{"formula": "triclinic NaCaNi4In4", "sg": "No. 2", "xc": "r2SCAN", "energy of formation [eV/atom]": -0.15}
{"formula": "monoclinic Mo3ReS7Te", "sg": "No. 6", "case": "neutral vacancy on the S sublattice (site 1 of 7), 24-atom cell", "xc": "LDA", "density of states within about 0.4 eV of the Fermi level [states/eV per atom]": 0.172, "net spin moment of the cell [μB]": 0.000, "largest spin moment on one atom [μB]": 0.002}
{"formula": "monoclinic Cu2AlGaO4", "sg": "No. 10", "xc": "SevenNet-l3i5 (machine-learned potential)", "volume [Å³/atom]": 10.8}
{"formula": "Sr2RuRhSi2", "sg": "P-4m2", "case": "neutral Si vacancy, 24-atom cell, from the pure elements", "xc": "PET-MAD-S 1.6 (machine-learned potential)", "defect formation energy [eV]": 3.26}
{"formula": "orthorhombic V5Mn6Ge", "sg": "No. 65", "case": "(010) surface plane, 12.0 Å film", "xc": "r2SCAN", "remark": "doubtful", "net moment [μB/atom]": 0.53}
{"formula": "monoclinic Pb4Sn4Se2Te3S3", "sg": "No. 6", "xc": "r2SCAN", "remark": "doubtful: it includes the strain energy of another functional's geometry", "energy of mixing from Pb2Sn2SeTe3 and Pb2Sn2SeS3 in the R3m structure [meV/atom]": 35.23}
{"formula": "hexagonal VMoSi", "sg": "No. 189", "xc": "PET-OMat-S (machine-learned potential)", "energy of formation [eV/atom]": -0.41}
{"formula": "Rh5Pt4", "sg": "I4/mmm", "case": "(001) surface, 7.7 Å film", "xc": "r2SCAN", "density of states within about 0.2 eV of the Fermi level [states/eV per atom]": 1.661}
{"formula": "TaNbSi3C5", "sg": "P3m1", "case": "neutral Ta interstitial, 40-atom cell, from the pure elements", "xc": "HSE06", "remark": "doubtful: it includes the strain energy of another functional's geometry", "defect formation energy [eV]": 4.17}
{"formula": "rhombohedral CaCu2Si", "sg": "No. 166", "case": "(11-20) surface plane, 6.1 Å film", "xc": "PET-OMat-S (machine-learned potential)", "surface energy [J/m2]": 1.17}
{"formula": "ZnBiInS4", "sg": "Imma", "case": "neutral Zn vacancy, 28-atom cell, from the pure elements", "xc": "LDA", "remark": "doubtful: it includes the strain energy of another functional's geometry", "defect formation energy [eV]": 2.70}
{"formula": "cubic MgIrRhAl", "sg": "No. 216", "case": "neutral vacancy on the Al sublattice, 32-atom cell", "xc": "r2SCAN", "density of states within about 0.4 eV of the Fermi level [states/eV per atom]": 0.419}
{"formula": "Sc2AsTe", "sg": "P63/mmc", "case": "(11-20) surface, 5.9 Å film", "xc": "PET-MAD-S 1.6 (machine-learned potential)", "surface energy [J/m2]": 1.12}
{"formula": "orthorhombic SrCo2Ga5", "sg": "No. 71", "xc": "HSE06", "density of states within about 0.2 eV of the Fermi level [states/eV per atom]": 0.419}
{"formula": "tetragonal NbRh8", "sg": "No. 139", "case": "(001) surface plane, 7.6 Å film", "xc": "r2SCAN", "mean distance to the nearest neighbour [Å]": 2.612, "distance between the film's outermost nuclei [Å]": 5.617, "shortest distance between two atoms [Å]": 2.581}
{"formula": "monoclinic Ti3V2C5", "sg": "No. 12", "xc": "r2SCAN", "elastic Debye temperature [K]": 979.2}
{"formula": "hexagonal Au2Sn3", "sg": "No. 194", "xc": "r2SCAN", "energy of formation [eV/atom]": -0.09}
{"formula": "monoclinic Pd3CuGa2", "sg": "No. 15", "case": "Au substitutional on Cu, 1 in 4", "xc": "PBEsol", "density of states within about 0.4 eV of the Fermi level [states/eV per atom]": 0.261}
{"formula": "orthorhombic BaTeI", "sg": "No. 71", "case": "(010) surface plane, 9.7 Å film", "xc": "HSE06", "ionization energy [eV]": 5.18}
{"formula": "TiCuAl", "sg": "P-6m2", "case": "(11-20) surface, 6.3 Å film", "xc": "HSEsol", "remark": "doubtful: it includes the strain energy of another functional's geometry", "surface energy [J/m2]": 2.09}
{"formula": "Y3Sb2Te", "case": "(10-10) film, about 11 Å thick ({211} on the underlying cubic axes), with Sc for the outermost Y", "xc": "vdW-DF-cx", "work function [eV]": 3.50}
{"formula": "orthorhombic Sr3As2", "sg": "No. 71", "case": "(010) surface plane, 8.9 Å film", "xc": "PBEsol", "theoretical smallest direct gap [eV]": 0.156}
{"formula": "Cu2Sb3", "sg": "R-3c", "case": "(10-11) surface, 11.2 Å film", "xc": "r2SCAN", "remark": "doubtful: it includes the strain energy of another functional's geometry", "surface energy [J/m2]": 0.53}
{"formula": "triclinic Rh2Pd13", "sg": "No. 2", "case": "(001) surface plane, 7.6 Å film", "xc": "HSE06", "work function [eV]": 4.60}
{"formula": "orthorhombic CrAl2", "sg": "No. 63", "case": "neutral vacancy on the Cr sublattice, 48-atom cell", "xc": "PBEsol", "density of states within about 0.4 eV of the Fermi level [states/eV per atom]": 0.523, "spin polarisation near the Fermi level [%]": -3.31, "net spin moment of the cell [μB]": 2.301, "largest spin moment on one atom [μB]": 1.941}
{"formula": "orthorhombic CuAg4", "sg": "No. 71", "xc": "PBEsol", "volume [Å³/atom]": 15.7}
{"formula": "rhombohedral GeCr2VSe6", "sg": "No. 146", "case": "neutral vacancy on the vanadium sublattice, 40-atom cell", "xc": "HSE03", "net spin moment of the cell [μB]": 29, "largest spin moment on one atom [μB]": 3.180}
{"formula": "orthorhombic S", "sg": "No. 19", "case": "neutral lattice vacancy (site 2 of 4), 32-atom cell", "xc": "r2SCAN+D3(BJ)", "mean outward shift of the defect site's first shell of neighbours [Å]": -0.700, "largest shift of a host atom [Å]": 1.085}
{"formula": "monoclinic InAl2Sb3", "sg": "No. 6", "case": "neutral Sb antisite on the In site (site 2 of 2), 48-atom cell", "xc": "TASK", "theoretical gap between filled and empty levels [eV]": 0.632}
{"formula": "rhombohedral Fe7Ni", "sg": "No. 166", "case": "neutral vacancy on the Fe sublattice (site 2 of 4), 32-atom cell", "xc": "WC", "density of states within about 0.4 eV of the Fermi level [states/eV per atom]": 0.876, "spin polarisation near the Fermi level [%]": -37.89, "net spin moment of the cell [μB]": 73.67, "largest spin moment on one atom [μB]": 2.849}
{"formula": "tetragonal BaCo2N2", "sg": "No. 140", "case": "O substitutional on N, 1 in 12", "xc": "HSE12s", "remark": "doubtful: the cells may be in different spin or electronic states, so their differences needn't come from the stated change", "density of states within about 0.4 eV of the Fermi level [states/eV per atom]": 0.225}
{"formula": "Rb3HCl2", "sg": "P-3m1", "case": "(10-10) surface, 11.7 Å film", "xc": "HSE06", "ionization energy [eV]": 4.18}